Computed values

| crystal | system | method | remark | result |
|---|---|---|---|---|
| amorphous In-Ga-Zn oxide (In:Ga:Zn = 1:3:2) | O atom (bonded to 2 In and 1 Zn; 3.56 Å from the defect) at an O vacancy holding two H (charge 0; as two H on metals; the missing O was bonded to 2 In and 1 Ga; nearest metals In at 1.8 Å, Ga at 1.8 Å, In at 2.3 Å, Ga at 3.1 Å and Ga at 3.2 Å) | r2SCAN meta-GGA | not checked against measurements; a learned potential made the glass; with the core hole its sign may differ | initial-state O 1s binding energy relative to the average for oxygen in the defect-free film -0.15 eV; defect-induced initial-state shift in the O 1s binding energy of the same atom 0.14 eV |
| aqueous conversion of [Cu(C2H7NO)(H2O)2]⁺ (T-shaped, singlet, ligand bound by 1 amine N, protonated at alcohol O) to [Cu(C2H7NO)(H2O)]⁺ (T-shaped, singlet, ligand bound by 1 alcohol OH and 1 amine N, protonated at coordinated alcohol O) | balanced by liquid water; ligand, in any protonation state: ethanolamine | PBE0-D3(BJ)/SMD//B3LYP-D4 with no outer waters | not checked against measurements | change in standard Gibbs free energy at 25 °C -9.9 kJ/mol |
| amorphous TiO2 | reaction Ti-O + HF → Ti-F + H-O of one molecule with one Ti-O bond, at one 1.95 Å bond picked as typical, with the attacked Ti bonded to 6 O, and the leaving O to 3 Ti at angles of 107° and 135° to the bond | PBE0-D3(BJ) on r2SCAN+rVV10 geometries | a learned potential made the glass; the molecule splits at another bond first; the attacked bond doesn't fully break | calculated supercell band gap at Γ in the product state 4.87 eV |
| the gas-phase dissociation SiCl2(SMe)⁻ → SiCl(SMe) + Cl⁻ | - | ωB97M-V//ωB97X-D3(BJ) | not checked against measurements | 0 K dissociation energy 1.85 eV |
| In-Ga-Zn oxide (amorphous, 4:2:3 metal atomic ratio) | Ga atom (bonded to 4 O; 3.66 Å from the defect) at an O vacancy holding two H (charge 0; as two H on metals; the missing O was bonded to 3 In; nearest metals In at 1.9 Å, In at 2.2 Å, In at 2.3 Å, Zn at 2.9 Å and Zn at 3.2 Å) | r2SCAN meta-GGA | not checked against measurements; a learned potential made the glass; with the core hole its sign may differ | initial-state Ga 1s binding energy relative to the average for gallium in the defect-free film -0.30 eV; defect-induced initial-state shift in the Ga 1s binding energy of the same atom -0.04 eV |
| EtI adsorbed on bare Co(0001) | coverage 1.19 per nm², intact | vdW-DF2 | the same calculation in r2SCAN+rVV10 missed its lab check; at best metastable, as a reacted form is lower in r2SCAN+rVV10 | energy of adsorption, negative when adsorption is favorable -0.55 eV |
| the gas-phase reaction Li(OEt) → LiH + MeCHO | - | PBE0-D3(BJ) | not checked against measurements | reaction enthalpy ΔHr at T = 298 K 212.8 kJ/mol; reaction entropy at 298 K and 1 bar 140 J/(mol K) |
| a-InGaZnO4 model prepared by cooling at 270 K/ps | O atom (neighbours Ga at 1.85 Å (which has 4 O), Ga at 1.87 Å (4 O), In at 2.25 Å (3 O); 2.93 Å from the defect) at an O vacancy holding one H (charge 0; as H on metal; the missing O was bonded to 2 In and 1 Zn; nearest metals In at 1.8 Å, In at 2.0 Å, In at 2.6 Å, Ga at 3.2 Å and Ga at 3.3 Å) | r2SCAN meta-GGA | a learned potential made the glass; this form is never the stable one in HSE06 | s contribution to the local spin moment in the PAW sphere 0.008 electrons; p contribution to the atom's net spin in its projector augmented-wave (PAW) sphere 0.056 electrons |
| LaF3(0001) surface | reaction La(C2H5)2* + F* → La vacancy + LaF(C2H5)2(g) at a top La atom (originally bonded to 9 F), 1.33 nm² slab cell | r2SCAN+rVV10 | not checked against measurements; a state may be metastable | desorption energy of the etching product 5.77 eV |
| oxygen vacancy in TiN(001)/a-ZrO2/TiN(001) stack (+5.2 O/nm²) | in amorphous ZrO2, 4.1 Å from the outermost electrode layer at interface 1, site with 3 Zr nearest neighbours, areal density 8.6×10¹³ cm⁻² | r2SCAN meta-GGA | one site in one model; only metastable here; includes a wider rearrangement of the stack; not checked against measurements | E^f at EF of the metal electrode, vs. O2 molecules 4.74 eV; gettering energy of this site's O into the electrode on an inner N site, the N moving towards the interface or into it (negative if exothermic) 4.55 eV; oxygen scavenging energy of this site, with the O filling an existing N vacancy of the electrode (negative = favorable) 0.00 eV; interface segregation energy of O from this site, nearer interface (negative if favourable) 3.60 eV |
| an isolated pair of neutral Si and Te atoms | lowest electronic state found, relative to the separate atoms | scalar-relativistic MP2 | not checked against measurements | pair interaction energy at an interatomic distance of 0.25 Å 7764.0 eV; pair interaction energy at an interatomic distance of 0.3 Å 5181.3 eV; pair interaction energy at an interatomic distance of 0.35 Å 3588.9 eV; pair interaction energy at an interatomic distance of 0.4 Å 2529.0 eV; pair interaction energy at an interatomic distance of 0.45 Å 1830.2 eV; pair interaction energy at an interatomic distance of 0.5 Å 1360.5 eV |
| α-cristobalite SiO2(101) slab bearing 4.9 NH2 per square nanometer of surface | band of the symmetric N-H stretch of weakly hydrogen-bonded NH2 bonded to Si (one mode per cell) at the reacting site before the step N-H* + SiMe3(NMe2) → N-SiMe3* + HNMe2, 1.6 nm² per periodic cell | rev-vdW-DF2 | not checked against measurements; one of several forms of this termination | IR band intensity per simulation cell (electric field along the surface normal) 0.6 km/mol |
| H2* + I* → HI* + H* on the aluminum-terminated (110) surface of Al3Ta | - | RPBE//rev-vdW-DF2 | not checked against measurements | reaction energy at infinite separation of the adsorbed species 1.60 eV |
| CH2C(O)NC/Ru(10-15) | - | rev-vdW-DF2 | - | r(C–O) within the adsorbate 1.32 Å |
| W(110) (clean surface) | reaction [C5H4N]* + Hf(NMe2)4 → NMe2* + [C5H4N]Hf(NMe2)3* (Hf(NMe2)4 = tetrakis(dimethylamido)hafnium) at a full inhibitor layer of pyridine (bound by pyridine → C5H4N* + ½ H2; 4.7 per nm²), less one molecule per cell,, 1.48 nm² slab cell, gas phase at 10 Pa | transition-state theory on r2SCAN+rVV10 | not checked against measurements; from a constrained structure, not a true saddle; the true top may be higher; with estimated vibrations | log10 of the pre-exponential factor for the reaction from the adsorbed state in s⁻¹ at 250 °C 8.5; log k (base 10, k in s⁻¹) for the surface reaction from the adsorbed state at 250 °C -1.7 |
| gas-phase ion-pair formation e⁻ + ZnMe(CH2tBu) → ZnMe⁻ + CH2tBu⁺ (rearranged) + e⁻ | - | B2GP-PLYP-D3(BJ)//ωB97X-D3(BJ) | not checked against measurements | thermochemical threshold at 0 K 8.67 eV |